First-principles data

1. orthorhombic Th2NaN3 (Immm): hybrid DFT (HSE06) theoretical least direct gap 2.33 eV
2. monoclinic CuLaTeS (P21/c): DFT (r2SCAN) net magnetic moment 0.00 μB per atom
3. CaMoN2 (P63/mmc): DFT (r2SCAN) net magnetic moment 0.00 μB per atom
4. cubic CeAgCs2Cl6 (Fm-3m): r2SCAN+rVV10 volume 31.7 Å³ per atom
5. PbTiGeO5 (P1): at 0 K, r2SCAN largest clamped Pockels coefficient r 48.14 pm/V, clamped n³r in the best direction 609.6 pm/V, largest clamped n³r over the permittivity along the field 11.22 pm/V
6. monoclinic SrC4O4 (C2/m): DFT (r2SCAN) volume 14.2 Å³ per atom
7. cubic ZnNiLiSi (F-43m): phonons alone in r2SCAN, at 300 K mean free path of electrons at 300 K in r2SCAN 12.4 nm
8. rhombohedral Ti4BaS8 (R-3m): DFT (PBEsol) net magnetic moment 0.00 μB per atom
9. tetragonal AgCsF4 (I-4m2): at 0 K, r2SCAN largest clamped Pockels coefficient r 3.74 pm/V, largest clamped n³r 11.3 pm/V, clamped n³r over the permittivity along the field in the best direction 3.51 pm/V
10. cubic AlRu2Th (Fm-3m): DFT (r2SCAN) width of the hyperbolic range of photon energy 0.00 eV, chroma C* 1, lightness L* 75, redness a* -1, yellowness b* -1, least plasma energy over polarisations 4.47 eV
11. rhombohedral Cu7K2Te6 (R32): r2SCAN+rVV10 net magnetic moment 0.00 μB per atom
12. tetragonal VTa4C5 (I4/m): time-dependent LDA main peak of electron energy loss by TDDFT 26.0 eV